DFT results

Neutral sulfur on the tungsten site (site 2 of 2) in trigonal ordered NbWS3.5Te0.5 (P3m1, No. 156) (36-atom cell) was studied in r2SCAN+D3(BJ) (remark: doubtful: the cells may differ in a second way, such as a distortion that only some of them made, so their differences needn't come from the stated change), where its maximum host-atom displacement equals 0.173 angstrom.

Within r2SCAN, a neutral S interstitial in La3CrAlS7 (P63) (24-atom cell) (remark: doubtful: the result may have an error that comes from the set-up or the analysis) is found to have a maximum host-atom displacement of 1.650 angstrom.

Neutral tantalum on the cobalt site (site 3 of 3) in monoclinic TaMoCo4 (C2/m, No. 12) (36-atom cell) was studied in r2SCAN, where its maximum host-atom displacement equals 0.087 angstrom.

Within r2SCAN, the neutral oxygen interstitial in cubic SrMg4La (F-43m, No. 216) (24-atom cell) is found to have a maximum host-atom displacement of 0.151 angstrom.

The neutral boron interstitial in tetragonal MnIr3 (I4/mmm, No. 139) (32-atom cell) was studied in r2SCAN, where its maximum host-atom displacement equals 0.162 angstrom.

Within r2SCAN, the neutral nitrogen interstitial in cubic ordered Ba0.75Sr0.25Au (Im-3m, No. 229) (32-atom cell) is found to have a maximum host-atom displacement of 0.304 angstrom.

The neutral hydrogen interstitial in tetragonal LaRh2ZnSi (P4/nmm, No. 129) (30-atom cell) was studied in r2SCAN, where its maximum host-atom displacement equals 0.157 angstrom.

The neutral oxygen interstitial in cubic SrPdAg4 (F-43m, No. 216) (24-atom cell) was studied in r2SCAN, where its maximum host-atom displacement equals 0.570 angstrom.

The neutral boron interstitial in monoclinic TaWSi4 (C2/m, No. 12) (36-atom cell) was studied in r2SCAN, where its maximum host-atom displacement equals 0.260 angstrom.

A neutral O interstitial in V2OF4 (P-1) (28-atom cell) was studied in HSE06, where its maximum host-atom displacement equals 1.912 angstrom.

A neutral O interstitial in Ti3VO8 (Immm) (36-atom cell) was studied in PBEsol, where its maximum host-atom displacement equals 0.486 angstrom.

Within r2SCAN, a neutral C interstitial in Cu6ZnAl (P-6m2) (24-atom cell) is found to have a maximum host-atom displacement of 0.119 angstrom.